Simulation summary

Calculations on Sn(i)^0 in Sn3InAg12 (P4/mmm, No. 123) (32-atom cell, from the pure elements) with DFT (r2SCAN) (remark: doubtful) yield an energy of formation of 2.89 eV.
Calculations on Fe(Zn)^0 (next to 4 Ni and 8 Zn) in Zn2NiFe (P4mm, No. 99) (32-atom cell, from the pure elements) with BEEF-vdW (remark: doubtful: it includes the strain energy of another functional's geometry) yield an energy of formation of 0.35 eV.
Calculations on Sn(i)^0 in Pt2SnNbS8 (C2/m, No. 12) (24-atom cell, from the pure elements) with rVV10 yield an energy of formation of 0.89 eV.
With r²SCAN+D4, we obtain for a neutral Ga vacancy (site 2 of 4) in In3Ga4AlN8 (R3m) (48-atom cell, from the pure elements) (remark: doubtful: it includes the strain energy of another functional's geometry) an energy of formation of 7.18 eV.
With DFT (r2SCAN), we obtain for V(Ge)^0 in SnGe4SiN8 (I-4, No. 82) (28-atom cell, from the pure elements) an energy of formation of 7.73 eV.
With rVV10, we obtain for Sc(Sb)^0 (site 2 of 5) in ScSb5Se3Te6 (P1, No. 1) (30-atom cell, from the pure elements) an energy of formation of -2.94 eV.
With r²SCAN+rVV10, we obtain for Pt(Cu)^0 (site 1 of 2) in Cu2PtFe (I-4m2, No. 119) (32-atom cell, from the pure elements) (remark: doubtful: it includes the strain energy of another functional's geometry) an energy of formation of -0.27 eV.
Calculations on V(Sr)^0 in AgRuSrP (P4/nmm, No. 129) (32-atom cell, from the pure elements) with PET-OMAD-S (machine-learned potential) yield an energy of formation of 2.56 eV.
Calculations on V(Y)^0 in Al3GaZn4Y2 (P-4m2, No. 115) (30-atom cell, from the pure elements) with optB88-vdW (remark: doubtful: it includes the strain energy of another functional's geometry) yield an energy of formation of 3.42 eV.
Calculations on V(Mg)^0 in Zn2AuY4Mg (R-3m, No. 166) (32-atom cell, from the pure elements) with PET-MAD-S 1.6 (machine-learned potential) yield an energy of formation of 0.88 eV.
With WC, we obtain for a neutral Nb vacancy (site 1 of 3) in TaNb3P4 (Cm) (24-atom cell, from the pure elements) (remark: doubtful: it includes the strain energy of another functional's geometry) an energy of formation of 4.77 eV.
Calculations on V(Al)^0 in AlInPSb (P21/m, No. 11) (32-atom cell, from the pure elements) with DFT-PBEsol yield an energy of formation of 1.81 eV.
Calculations on a neutral Au vacancy in SrAu3Ag2 (P6/mmm) (36-atom cell, from the pure elements) with DFT-PBEsol (remark: doubtful) yield an energy of formation of 1.15 eV.
Calculations on a neutral Ca vacancy (5-fold site) in Ca2CdAs2 (Cmc21) (30-atom cell, from the pure elements) with hybrid DFT (HSE06) (remark: doubtful: it includes the strain energy of another functional's geometry) yield an energy of formation of 4.79 eV.
With DFT (LDA), we obtain for Al(As)^0 (site 1 of 8) in Al3InB4As8 (Cm, No. 8) (48-atom cell, from the pure elements) (remark: doubtful: it includes the strain energy of another functional's geometry) an energy of formation of 2.39 eV.
Calculations on a neutral La-on-Pd antisite in La2PdAs2 (P63/mmc) (30-atom cell, from the pure elements) with r²SCAN+SOC (remark: doubtful: it includes the strain energy of another functional's geometry) yield an energy of formation of 2.54 eV.
Calculations on V(W)^0 (site 2 of 2) in W3ZrHf2C6 (C2/m, No. 12) (24-atom cell, from the pure elements) with DFT (r2SCAN) yield an energy of formation of 3.63 eV.
Calculations on V(Y)^0 (next to 2 Pd and 6 Rh) in PdRh5Y6 (Cmmm, No. 65) (36-atom cell, from the pure elements) with DFT (r2SCAN) yield an energy of formation of 3.09 eV.
With PET-OMat-S (machine-learned potential), we obtain for V(Co)^0 (10-fold site) in Co9ThSi2 (I41/amd, No. 141) (24-atom cell, from the pure elements) an energy of formation of 1.47 eV.
With hybrid DFT (HSE06), we obtain for Ga(Mo)^0 (site 3 of 3) in Ga2Mo3TiC2 (P3m1, No. 156) (32-atom cell, from the pure elements) (remark: doubtful: it includes the strain energy of another functional's geometry) an energy of formation of 2.49 eV.
Calculations on V(Te)^0 (4-fold site) in Ru3Te8 (R-3, No. 148) (33-atom cell, Ru-rich) with optB88-vdW (remark: doubtful: it includes the strain energy of another functional's geometry) yield an energy of formation of 3.04 eV.
With DFT (r2SCAN), we obtain for a neutral Hf-on-Fe antisite (site 2 of 2) in HfFe6Ga6 (Immm) (26-atom cell, from the pure elements) an energy of formation of 0.96 eV.
With DFT (r2SCAN), we obtain for V(Sn)^0 in SnAlMg4 (P4/mmm, No. 123) (24-atom cell, from the pure elements) an energy of formation of 1.98 eV.
With hybrid DFT (HSE06), we obtain for In(Au)^0 (8-fold site) in In2Zn2Au4Ca3 (P-3m1, No. 164) (33-atom cell, from the pure elements) (remark: doubtful: it includes the strain energy of another functional's geometry) an energy of formation of 0.98 eV.
With PET-OMat-S (machine-learned potential), we obtain for a neutral P-on-Al antisite in InGa2AlP4 (P3m1) (32-atom cell, from the pure elements) an energy of formation of 2.58 eV.
Calculations on Hf(In)^0 in InZn3Hf2 (Fmmm, No. 69) (36-atom cell, from the pure elements) with vdW-DF3-opt2 (remark: doubtful: it includes the strain energy of another functional's geometry) yield an energy of formation of 1.12 eV.
Calculations on V(Li)^0 in tetragonal antiperovskite Li2HOCl (40-atom cell, from the pure elements) with rVV10 yield an energy of formation of 4.74 eV.
With MACE-MPA-0 (machine-learned potential), we obtain for C(i)^0 in Zn2CuBa (R-3m, No. 166) (32-atom cell, from the pure elements) an energy of formation of 2.01 eV.
Calculations on In(Co)^0 in InCo4Se8 (F-43m, No. 216) (26-atom cell, from the pure elements) with PET-OMat-S (machine-learned potential) yield an energy of formation of 0.11 eV.
With DFT-PBEsol, we obtain for H(i)^0 in La2H5 (I41/amd, No. 141) (28-atom cell, H-rich) an energy of formation of -0.50 eV.
With DFT (r2SCAN), we obtain for V(N)^0 (next to 6 Hf) in Hf3ScN4 (Pm-3m, No. 221) (32-atom cell, from the pure elements) (remark: doubtful) an energy of formation of 3.81 eV.
Calculations on H(i)^0 in Ir2WV (P4/mmm, No. 123) (32-atom cell, from the pure elements) with r²SCAN+SOC yield an energy of formation of 0.18 eV.